Computed values

rock-salt BaTe [Fm-3m]
functional: DFT-PBE
modulus of rigidity (Hill average): 16.60 GPa
aggregate Young's modulus Y (VRH): 41.68 GPa
c$_{11}$: 66.82 GPa
c$_{12}$: 9.16 GPa
c$_{44}$: 11.28 GPa

ordered Cd$_{0.5}$Hg$_{0.5}$S$_{0.5}$Te$_{0.5}$ [R3m, rhombohedral]
functional: PET-OMat-S (machine-learned potential)
modulus of rigidity (Hill average): 10.29 GPa
aggregate Young's modulus Y (VRH): 28.30 GPa
c$_{11}$: 56.83 GPa
c$_{12}$: 27.49 GPa
c$_{13}$: 25.76 GPa
c$_{33}$: 70.13 GPa

Pb2SeTe [R-3m], on the lattice of Sn2SeTe
functional: SevenNet-0 (machine-learned potential)
modulus of rigidity (Hill average): 20.55 GPa
aggregate Young's modulus Y (VRH): 54.91 GPa
c$_{11}$: 83.14 GPa
c$_{12}$: 33.87 GPa
c$_{13}$: 50.12 GPa
c$_{33}$: 66.99 GPa

ordered Mg$_{0.5}$Zn$_{0.5}$Co$_{2}$O$_{4}$ [F-43m, cubic]
functional: SevenNet-0+D3(BJ) (machine-learned potential)
modulus of rigidity (Hill average): 54.09 GPa
aggregate Young's modulus Y (VRH): 152.4 GPa
c$_{11}$: 324.8 GPa
c$_{12}$: 256.1 GPa
c$_{44}$: 73.37 GPa

AuInSe2 [P3m1]
functional: PET-MAD-S 1.6 (machine-learned potential)
modulus of rigidity (Hill average): 10.41 GPa
aggregate Young's modulus Y (VRH): 28.94 GPa
c$_{11}$: 88.64 GPa
c$_{12}$: 67.38 GPa
c$_{13}$: 14.82 GPa
c$_{33}$: 56.77 GPa

cubic palladium diselenide
functional: MACE-MPA-0 (machine-learned potential)
modulus of rigidity (Hill average): 24.99 GPa
aggregate Young's modulus Y (VRH): 66.87 GPa
c$_{11}$: 100.7 GPa
c$_{12}$: 52.70 GPa
c$_{44}$: 25.67 GPa
Poisson's ratio (Hill): 0.338

ordered InP$_{0.75}$Sb$_{0.25}$ [P3m1, trigonal], with the lattice vectors of In$_{4}$As$_{3}$Sb
functional: GFN1-xTB (tight binding)
modulus of rigidity (Hill average): 18.63 GPa
aggregate Young's modulus Y (VRH): 49.46 GPa
c$_{11}$: 73.93 GPa
c$_{12}$: 34.60 GPa
c$_{13}$: 29.25 GPa
c$_{33}$: 97.39 GPa

Co$_{4}$Fe$_{2}$InPb [R-3m, rhombohedral]
functional: SevenNet-0 (machine-learned potential)
modulus of rigidity (Hill average): 35.67 GPa
aggregate Young's modulus Y (VRH): 100.3 GPa
c$_{11}$: 240.0 GPa
c$_{12}$: 157.6 GPa
c$_{13}$: 140.0 GPa
c$_{33}$: 250.2 GPa

ordered Li$_{6}$W$_{0.5}$Mo$_{0.5}$N$_{4}$ [P-4m2, tetragonal]
functional: PET-OMat-S (machine-learned potential)
modulus of rigidity (Hill average): 72.59 GPa
aggregate Young's modulus Y (VRH): 168.2 GPa
c$_{11}$: 182.7 GPa
c$_{12}$: 46.94 GPa
c$_{13}$: 31.59 GPa
c$_{33}$: 156.6 GPa

ordered AlTe$_{0.25}$Se$_{0.25}$S$_{0.5}$ [P3m1, trigonal]
functional: PET-MAD-S 1.6+D3(BJ) (machine-learned potential)
modulus of rigidity (Hill average): 18.37 GPa
aggregate Young's modulus Y (VRH): 45.84 GPa
c$_{11}$: 96.40 GPa
c$_{12}$: 25.69 GPa
c$_{13}$: 8.47 GPa
c$_{33}$: 34.45 GPa

ordered In$_{0.875}$Ga$_{0.125}$As$_{0.125}$Sb$_{0.875}$ [R3m, rhombohedral]
functional: PET-OMat-S (machine-learned potential)
modulus of rigidity (Hill average): 17.11 GPa
aggregate Young's modulus Y (VRH): 44.74 GPa
c$_{11}$: 65.85 GPa
c$_{12}$: 28.52 GPa
c$_{13}$: 21.28 GPa
c$_{33}$: 75.45 GPa

AgCoGe$_{4}$Ni$_{2}$ [Pm, monoclinic]
functional: MACE-MPA-0 (machine-learned potential)
modulus of rigidity (Hill average): 39.37 GPa
aggregate Young's modulus Y (VRH): 105.0 GPa
Poisson's ratio (Hill): 0.334
polycrystalline longitudinal elastic wave velocity v$_{l}$: 4.425 km s⁻¹
transverse acoustic velocity v$_{T}$ in polycrystalline form: 2.211 km s⁻¹
elastic-constant Debye temperature T$_{D}$: 300.7 K

TlBr [Fm-3m], on the lattice of TlI
functional: DFT-PBE
modulus of rigidity (Hill average): 4.34 GPa
aggregate Young's modulus Y (VRH): 10.83 GPa
c$_{11}$: 12.38 GPa
c$_{12}$: 4.54 GPa
c$_{44}$: 4.65 GPa
expt.: unstrained TlBr (Pm-3m): shear modulus = 8.8 GPa, Young's modulus = 24 GPa

wurtzite Si$_{0.5}$Ge$_{0.5}$
functional: PET-OMAD-S (machine-learned potential)
modulus of rigidity (Hill average): 47.15 GPa
aggregate Young's modulus Y (VRH): 117.5 GPa
relative energy E$_{rel}$ (reference: P3m1 structure): -0.47 meV atom⁻¹
Poisson's ratio (Hill): 0.246
H$_{V}$ (empirical estimate): 7.120 GPa
polycrystalline longitudinal elastic wave velocity v$_{l}$: 5.952 km s⁻¹

CrMnAs2 [Pnnm]
functional: SevenNet-l3i5 (machine-learned potential)
modulus of rigidity (Hill average): 49.29 GPa
aggregate Young's modulus Y (VRH): 124.3 GPa
Poisson's ratio (Hill): 0.261
polycrystalline longitudinal elastic wave velocity v$_{l}$: 4.827 km s⁻¹
transverse acoustic velocity v$_{T}$ in polycrystalline form: 2.746 km s⁻¹
elastic-constant Debye temperature T$_{D}$: 358.4 K

ZnNiSi2O6 [C2/c]
functional: PET-OMat-S (machine-learned potential)
modulus of rigidity (Hill average): 55.78 GPa
aggregate Young's modulus Y (VRH): 138.8 GPa
Poisson's ratio (Hill): 0.244
polycrystalline longitudinal elastic wave velocity v$_{l}$: 6.361 km s⁻¹
transverse acoustic velocity v$_{T}$ in polycrystalline form: 3.699 km s⁻¹
elastic-constant Debye temperature T$_{D}$: 545.3 K